compound, symmetry, theory, ACFDT-RPA exfoliation energy E_exf [meV Å⁻²]
monoclinic RbNbOBr4, C2, "the RPA on parting layers (on PBEsol's orbitals, with r²SCAN+rVV10's spacing and relaxation)", 10.8
monoclinic W2Re3O2N8H5, Cm, "the RPA on parting layers (on PBEsol's orbitals, with r²SCAN+rVV10's spacing and relaxation)", 100.5
Ge2As2Te5, P-3m1, "the RPA on parting layers (on PBEsol's orbitals, with r²SCAN+D4's spacing and relaxation)", 17.6
triclinic H2BPO5, P1, "the RPA on parting layers (on PBEsol's orbitals, with r²SCAN+D4's spacing and relaxation)", 35.5
monoclinic VTeO4F, P21, "the RPA on parting layers (on PBEsol's orbitals, with r²SCAN+rVV10's spacing and relaxation)", 25.2
trigonal Na4Sn3GeP4, P3m1, "the RPA on parting layers (on PBEsol's orbitals, with r²SCAN+rVV10's spacing and relaxation)", 69.8
NaSnP, P63mc, "the RPA on parting layers (on PBEsol's orbitals, with r²SCAN+rVV10's spacing and relaxation)", 64.0
stibioclaudetite (SbAsO3), P21/c, "the RPA on parting layers (on PBEsol's orbitals, with r²SCAN+D4's spacing and relaxation)", 17.3
rhombohedral Na2Sn(OH)6, R-3, "the RPA on parting layers (on PBEsol's orbitals, with r²SCAN+rVV10's spacing and relaxation)", 18.0
monoclinic WReON3H2, Pm, "the RPA on parting layers (on PBEsol's orbitals, with r²SCAN+rVV10's spacing and relaxation)", 93.5
HAsO3, C2/c, "the RPA on parting layers (on PBEsol's orbitals, with r²SCAN+D4's spacing and relaxation)", 42.2